Ba1 La1 N1 O1 (R3m) by r²SCAN → calculated band gap 1.2 eV